Bi3SbSe3Te3 (space group Cm), sheet, 1 layer | r2SCAN+D3(BJ) | cleaving energy: 0.3 J/m2
GaS (space group R-3m, #166), ultrathin sheet, 1L | PET-MAD-S 1.6+D3(BJ) (machine-learned potential) | cleaving energy: 0.3 J/m2
CuHFCl (space group R3m, #160), ultrathin sheet, N = 3 layers | SevenNet-l3i5+D3(BJ) (machine-learned potential) | cleaving energy: 0.6 J/m2
Bi3SbTe6 (space group Cm, #8), ultrathin sheet, N = 2 layers | PBE+D3(BJ) | cleaving energy: 0.4 J/m2
BiSbTe2Se (space group R3m), sheet, 3 layers | DFT (LDA) | cleaving energy: 0.4 J/m2
SnSSe (space group C2/m, #12), ultrathin sheet, N = 3 layers | PET-MAD-S 1.6+D3(BJ) (machine-learned potential) | cleaving energy: 0.3 J/m2
rhombohedral graphite (C), ultrathin sheet, N = 2 layers | rev-vdW-DF2 | cleaving energy: 0.4 J/m2
VSeTe (space group P-3m1), sheet, 1 layer | DFT (LDA) (remark: doubtful: it includes the strain energy of another functional's geometry) | cleaving energy: 0.3 J/m2